formula & case & method & remark & result \\
\hline
coherent epitaxial Nb layer on clean c-TaN(100) & - & r2SCAN+rVV10 & this method missed its lab check on wetting; depends on the slab's thickness, as the crystal is unstable; includes a change of the substrate itself; a soft, vacancy-free slab, unlike the real crystal & energy change per atom on transferring metal from its unstrained bulk to monolayer 2 -0.02 eV \\
aqueous cleavage of the Si-O bond of Si(OH)3-OC2H5 (a cluster model of deposited SiO2) by water & in neat water with 3 additional explicit waters, associative route & ωB97M-V/C-PCM//B3LYP-D4 & this method missed its lab check; in ωB97M-V/SMD it lies below a neighboring minimum, so is no barrier from that side & G_rel of the 2nd TS (2 H transfers, T = 25 °C, zero at isolated reactants) 96.7 kJ/mol; G_rel of the 3rd TS (2 H transfers, T = 25 °C, separated reactants as reference) 99.7 kJ/mol; ΔG‡ of TS4 (Si–O bond scission) measured from the separated reactants at 25 °C 54.6 kJ/mol \\
Ge(100)-(2×1) fully covered by OH–Ge–Ge–H dimers, all oriented the same way within the row & etch step (*Ge)2(*GeH)Ge(OH) + HF(g) → (*Ge)(*GeH)GeF(OH) + *GeH (HF breaking the Ge-Ge back bond), the Ge whose 2.44 Å bond is severed, initially bonded to O (1.80 Å) and Ge (2.44, 2.45, 2.52 Å), simulation cell of 1.28 nm² & transition-state theory on RPBE//r2SCAN+rVV10 & r2SCAN+rVV10 missed its lab check on barriers & base-10 logarithm of the reaction rate in s⁻¹ per unoccupied site, starting from the gaseous reactant at 1 Torr and 250 °C -10.8; base-10 logarithm of the reaction rate in s⁻¹ per unoccupied site, starting from the gaseous reactant at 1 Torr and 600 °C -5.5; log10 k (k in s⁻¹, reaction from the adsorbed state, 25 °C) -17.1; log10 k (k in s⁻¹, reaction from the adsorbed state, 250 °C) -4.3; log10 k (k in s⁻¹, reaction from the adsorbed state, 600 °C) 2.6 \\
CH3CH(CH3)OH(a) → CH3C(CH3)OH(a) + H(a) on the Ru(0001) surface with a preadsorbed fluorine density of 11.8 atoms/nm² & 1.02 nm² of surface per periodic cell & optB88-vdW//rev-vdW-DF2 & the same calculation in rev-vdW-DF2 missed its lab check on clean surfaces' barriers; the barrier may be too high, as the path starts above the reactants' lowest state; the barrier may be too low, as DFT didn't follow the whole path & activation barrier relative to the adsorbed reactant 1.40 eV \\
glassy Ga2O3 & O atom (bonded to 3 Ga; 2.64 Å from the defect) at interstitial H (charge -1; as H on metal; nearest metals Ga at 1.6 Å, Ga at 2.5 Å, Ga at 3.0 Å, Ga at 3.2 Å and Ga at 3.3 Å) & r2SCAN & such values missed their lab check; a learned potential made the glass; usually not the lowest form at this charge; includes a lasting rearrangement of the glass & electric quadrupole coupling constant C_Q of the O-17 nucleus 5.00 MHz; electric field gradient asymmetry parameter 0.70 \\
a free-standing (101) film of 8 cation layers cut from polar orthorhombic (Pca21) Hf0.5Zr0.5O2 & polar axis c, Hf and Zr in alternate planes, with 3 × (O added as a peroxide) on each face per 37 Å² cell & one-shot HSE06 on r2SCAN+rVV10 orbitals and geometries & this method missed its lab check; the k-mesh can miss a band edge & ionization energy (IE) from the bulk VBM at the face with positive polarization charge 7.94 eV; bulk-referenced ionization potential of the negatively polarized surface 9.85 eV \\
AbA/CaC/BcB/CaC/AbA/BcB stacking of 6-layer MoS2 & site order: bottom to top, uppercase = anion & LDA & not checked against measurements & valence band edge referenced to the upper vacuum level -5.532 eV; vacuum-aligned CBM (top-side vacuum reference) -4.792 eV \\
zircon-type ZrSiO4 & lanthanum–hydrogen defect pair (La_Zr–H_i), charge -1, spin 1/2, about C1 symmetry, nucleus: O with 1 H at 0.99 Å, 1 Si at 1.68 Å, 1 Zr at 2.36 Å and 1 La at 2.57 Å, 2.36 Å from the atom with the most spin & r2SCAN on HSE06 geometries & this charge is never the stable one & net unpaired spin inside the atomic Voronoi polyhedron 0.025 electrons \\